DFT results

At the HSE06 + SOC level, Ge/Si0.3125Ge0.6875 on Si0.03125Ge0.96875(001) shows a ΔE$_c$ (Si$_{0.3125}$Ge$_{0.6875}$ relative to Ge) of -0.146 eV, a ΔE$_v$ (Ge relative to Si$_{0.3125}$Ge$_{0.6875}$) of 0.204 eV, a theoretical bandgap of Ge of 0.714 eV and a theoretical bandgap of Si$_{0.3125}$Ge$_{0.6875}$ of 0.773 eV.